Task: estimate the BSE on r²SCAN result for trigonal Cu2 Pb1 S4 Si1 (P3221).
Answer: linear dichroism at the S 1s absorption edge 0.06 Mb and BSE core-exciton binding energy of the first S K-edge peak -0.6 eV

Task: estimate the BSE on r²SCAN result for rhombohedral Cd1 Ga4 P4 S1 (R3m).
Answer: linear dichroism at the S 1s absorption edge 0.20 Mb and BSE core-exciton binding energy of the first S K-edge peak -1.7 eV

Q: What does BSE on r²SCAN give for S (Pnnm)?
A: The linear dichroism at the S 1s absorption edge is 0.45 Mb and the BSE core-exciton binding energy of the first S K-edge peak is 1.8 eV.

Task: estimate the BSE on r²SCAN result for Na2SiOS2 (Cmc21).
Answer: linear dichroism at the S 1s absorption edge 0.25 Mb and BSE core-exciton binding energy of the first S K-edge peak -0.5 eV

Task: estimate the BSE on r²SCAN result for trigonal K3Na(SO4)2 (tripotassium sodium disulfate) (P-3m1).
Answer: linear dichroism at the S 1s absorption edge 0.53 Mb and BSE core-exciton binding energy of the first S K-edge peak 2.5 eV

Q: What does BSE on r²SCAN give for monoclinic Ag2 Hg1 S3 Se1 Si1 (Cm)?
A: The linear dichroism at the S 1s absorption edge is 0.27 Mb and the BSE core-exciton binding energy of the first S K-edge peak is -1.7 eV.

Q: What does BSE on r²SCAN give for tetragonal Al1 Cu2 In1 S4 (I-4)?
A: The linear dichroism at the S 1s absorption edge is 0.02 Mb and the BSE core-exciton binding energy of the first S K-edge peak is 0.2 eV.

Q: What does BSE on r²SCAN give for HgAl2S4 (I-4)?
A: The linear dichroism at the S 1s absorption edge is 0.05 Mb and the BSE core-exciton binding energy of the first S K-edge peak is 0.5 eV.